{"compound": "gaseous BiMe2(NMe2)", "method": "PBE0-D3(BJ)", "shortest center-to-ligand Bi-C distance [Å]": 2.243, "longest Bi–C coordination distance at the Bi center [Å]": 2.258, "Bi-N bond distance, center to ligand [Å]": 2.153, "q_IAO of the central Bi [e]": 0.86, "q_Bader(Bi), central atom [e]": 1.13}
{"compound": "gaseous BiMe2Et", "method": "PBE0-D3(BJ)", "shortest center-to-ligand Bi-C distance [Å]": 2.252, "longest Bi–C coordination distance at the Bi center [Å]": 2.262, "q_IAO of the central Bi [e]": 0.70, "q_Bader(Bi), central atom [e]": 0.93}